* Bi4(P2Se6)3 [#2], S atom occupying a Se lattice site (S_Se), 2i site, fractional coordinates 0.17, 0.78, 0.3, growth regime where this defect forms most readily: r2SCAN+rVV10 with HSE06 band edges E_form at the VBM (q = +1) -0.10 eV, E_form at the VBM (q = 0) -0.03 eV
* β-trisilicon tetranitride, C atom occupying a N lattice site next to an O atom occupying a N lattice site (C_N–O_N): HSE06 hybrid DFT (remark: C_N–O_N(-2) has rearranged away from the named sites; the host may rearrange around C_N–O_N(-2); the host may rearrange around O_N(-3); some electrons of O_N(-3) may be the host's own) binding energy Eb (Fermi level at the conduction band minimum, > 0 is attractive) -1.51 eV
* V3Sn [#223], (100) face, V termination above V2Sn: r2SCAN meta-GGA vacuum work function 3.64 eV
* CdCl2-type nickelous chloride [#166], Ni vacancy migration, ion charge: 2, path: the easiest: HSE06 on a learned potential's paths migration barrier 0.97 eV
* Ca2ZrSnO6 [#146], (11-20) face, O termination above O and O, from the bulk band edges: r2SCAN meta-GGA conduction band minimum below the vacuum level 1.85 eV
* MgHgZn2Se4 [#121], (110) face, Zn2Se2 termination above MgHgSe2, from the bulk band edges: r2SCAN+rVV10 conduction band minimum below the vacuum level 4.63 eV
* Bi2(SeO3)2(SeO4) [#15], C atom occupying an O lattice site (C_O), 8f site at (0.02, 0.23, 0.93), in equilibrium with the host's decomposition products: r2SCAN with HSE06 band edges (remark: further charges may be stable) formation energy for EF in the middle of the band gap 6.17 eV
* tetragonal SrTiO3 [I4/mcm], neutral Ti vacancy, Ti-rich: r2SCAN meta-GGA variation of the total magnetic moment 0.0 μ_B